Simulation summary

When gaseous SeMe(OtBu)⁻ (doublet, anion of: (tert-butoxo)(methyl)selenium) is calculated with ωB97X-D3(BJ), the Hirshfeld charge on the Se atom is -0.27 e, the Hirshfeld charge on the methyl ligand is -0.13 e, the Hirshfeld charge on the tert-butoxo ligand is -0.60 e, the Hirshfeld spin population on the Se atom is 0.60, the Hirshfeld spin population on the methyl ligand is 0.04 and the Hirshfeld spin population on the tert-butoxo ligand is 0.36.